Simulation summary

Within r2SCAN on HSE06 geometries, B on Ga's site next to interstitial H in zinc-blende GaAs (F-43m) (charge 0, spin 1/2, about C3v symmetry, nucleus: B with 1 H at 1.23 Å and 3 As at 2.12 Å, part of the defect, 3.25 Å from the atom with the most spin) is found to have a CQ(¹¹B) of -1.36 MHz and a spin density integrated over the atom's Voronoi cell of 0.119 electrons.